First-principles data

La12In3Ga (P4/mmm)
functional: r²SCAN
formation enthalpy: -0.36 eV atom⁻¹

monoclinic C7H7FN2S (#14)
functional: r2SCAN+rVV10
occupation n_3p per S atom: 4.5
VBM-referenced center of mass of the occupied S 3p partial DOS: -1.14 eV
occupation n_2p per F atom: 5.3
VBM-referenced center of mass of the occupied F 2p partial DOS: -6.16 eV

orthorhombic Ca3Ni2Sn7 (#65)
functional: r²SCAN
unscreened intraband plasma energy: 4.42 eV
smallest principal value of unscreened ħω_p: 2.86 eV
ħω of the lowest plasmon: 13.33 eV
plasmonic quality factor −ε1/ε2 at 633 nm: 0.20
total solar absorptance of an opaque surface: 38 %
T_lum (film thickness 10 nm): 26 %

orthorhombic Ti12AlSn3 (#47)
functional: r²SCAN
μ_0M_s: 0.49 T
spin polarisation at the Fermi level: 18 %

monoclinic Cs2BiInBr6 (#14)
functional: r2SCAN+rVV10
Bader partial charge averaged over Cs sites: 0.87 e
Bader partial charge averaged over Bi sites: 1.46 e
Bader partial charge averaged over In sites: 0.79 e
Bader partial charge averaged over Br sites: -0.66 e

orthorhombic TlCeCdTe3 (#63)
functional: r2SCAN+rVV10
occupation n_6s per Tl atom: 2.0
VBM-referenced center of mass of the occupied Tl 6s partial DOS: -5.23 eV
occupation n_6p per Tl atom: 1.0
occupation n_5d per Ce atom: 1.9
occupation n_4f per Ce atom: 1.3
VBM-referenced center of mass of the occupied Ce 4f partial DOS: -0.13 eV

orthorhombic TaNi2Rh (#38)
functional: r²SCAN
formation enthalpy: -0.44 eV atom⁻¹

In2SiF6 (P-3m1)
functional: r²SCAN
mean atoms-in-molecules (AIM) basin volume for In: 26.4 Å³
mean atoms-in-molecules (AIM) basin volume for Si: 2.3 Å³
mean atoms-in-molecules (AIM) basin volume for F: 14.0 Å³

tetragonal SrRhPdGe2 (#129)
functional: r²SCAN
width of the photon-energy range with hyperbolic dispersion: 0.00 eV
average imaginary part of the interband relative permittivity (800–2500 nm): 32

Ba3MgNp2O9 (P-3m1)
functional: HSE06
computed smallest valence-to-conduction band separation at the same k-point: 2.65 eV

monoclinic K2ErYTe4 (#10)
functional: r2SCAN+rVV10 shifted to the HSE06 gap
refractive index along c* at a wavelength of 589 nm: 2.57
nb(589 nm): 2.86
real part of the refractive index for E ∥ a at 589 nm: 2.86

Ca2Pt4Al3Sn (P-4m2)
functional: r²SCAN
occupation n_5d per Pt atom: 9.2
barycentre of the filled part of the Pt 5d band referenced to the Fermi energy: -3.80 eV
occupation n_3p per Al atom: 2.3
barycentre of the filled part of the Al 3p band referenced to the Fermi energy: -3.51 eV
occupation n_5s per Sn atom: 1.4
barycentre of the filled part of the Sn 5s band referenced to the Fermi energy: -8.09 eV

monoclinic CuSc2B4O10 (#14)
functional: r2SCAN+U
computed band gap: 2.43 eV

tetragonal ZrAg4Zn5 (#123)
functional: r²SCAN
Zr 4d projected DOS at the Fermi level (states/eV per Zr atom): 1.29
Ag 4d projected DOS at the Fermi level (states/eV per Ag atom): 0.037
Zn 3d projected DOS at the Fermi level (states/eV per Zn atom): 0.008

AgMgHg2F8 (P-1)
functional: HSE06
computed smallest valence-to-conduction band separation at the same k-point: 2.96 eV
computed E_gap with SO coupling: 2.90 eV

monoclinic Zn2IrBr8 (#12)
functional: r2SCAN+rVV10
c-axis hole effective mass: 1.9 mₑ
hole effective mass along the b axis: 4.2 mₑ
a-axis hole mass mh,a: 8.2 mₑ